DFT results

crystal	space group	system	theory	remark	result
gaseous Fe(C4H6)(CO)3⁺	-	doublet, cation of: (butadiene)tricarbonyliron	PBE0-D3(BJ)//ωB97X-D3(BJ)	-	electronic energy difference E(quartet) − E(doublet) 0.45 eV
substitutional Co on the Cu sublattice at the Σ5 (310)/[001] STGB in θ-CuAl₂	-	most stable solute configuration, Γ = 1/0.91 atoms/nm²	r2SCAN meta-GGA	-	distance between the cobalt solute and its closest aluminum neighbor 2.30 Å; distance between the cobalt solute and its closest copper neighbor 2.38 Å; Bader charge of solute Co -3.64 e; atomic volume of the Co solute (Voronoi) 11.2 Å^3
clean TiN(100) slab	-	Mo atom (bonded to 5 Cl, and to N of the surface) of intact adsorbed MoCl5, θ = 0.86 nm⁻²	r2SCAN+rVV10	may be in another magnetic state	minimum bond distance r_min(Mo–Cl) 2.34 Å; largest bond length d(Mo–Cl) 2.45 Å; d(Mo–N_surf) 2.24 Å; height z (z = 0 at the top heavy atom of the adsorbate-free surface) 2.3 Å
lone Mo adatom on the Ge-alloyed Co(0001) surface, with Ge in 25% of top-layer sites	-	-	transition-state theory on RPBE	not checked against measurements; functionals disagree on its spin; the added element's arrangement is assumed; the prefactor is assumed, and may be tenfold off	single-path rate of place exchange between adatom and surface atom at 25 °C 7.5 s⁻¹; single-path rate of place exchange between adatom and surface atom at 100 °C 1500 s⁻¹; single-path rate of place exchange between adatom and surface atom at 250 °C 650000 s⁻¹; single-path rate of place exchange between adatom and surface atom at 400 °C 1.9e+07 s⁻¹
V₃Si	Pm3̄n, cubic	randomly distributed substitutional Si on V sites, concentration 8% on the vanadium sublattice, 6.2 per 100 sites overall	r2SCAN on PBEsol geometries	-	rough proportion of the projected density of states (PDOS) at the Fermi energy due to vanadium 99 %; rough proportion of the projected density of states (PDOS) at the Fermi energy due to silicon 1 %
gas-phase dissociative ionization e⁻ + GaMe2(AsH3) → GaMe2⁺ + AsH3 + 2 e⁻	-	-	CCSD(T)//ωB97X-D3(BJ)	not checked against measurements	reaction threshold energy from thermochemistry at 0 K 6.16 eV
bare Mo(110) slab	-	reaction ZnEt2 → C4H9Zn* + H* (by C-H scission; ZnEt2 = diethylzinc), at a gas pressure of 10 Pa, in a 1.12 nm² simulation cell	transition-state theory on r2SCAN+rVV10	this method missed its lab check on sticking probabilities; other bonds change too; with estimated vibrations	log10(k_−1/s⁻¹) for the reverse step at 250 °C -0.8
the gas-phase reaction cyclo[C(CH2CH3)(SiH3)CHCHCHCH] → EtCp + SiH3	-	-	RPBE//PBE0-D3(BJ)	not checked against measurements	reaction enthalpy at 298 K 220.5 kJ mol⁻¹